Calculated properties

According to r2SCAN+rVV10, the band of the Si-Si stretch of Si bonded to two Si (mixed with the motion of the slab's own bonds; one mode per cell) at the reacting site after the step SiH2* → Si* + H2(g) (bridging the two atoms of one dimer (Si and Si)) on otherwise pristine 2×1-reconstructed silicon (001) surface (2.4 nm² cell) (remark: not checked against measurements; this method's intensities are noisy on Si and Ge, and weak ones by twofold or more; the product may have lower forms) has an IR band intensity per simulation cell (electric field along the surface normal) of 0.3 km/mol.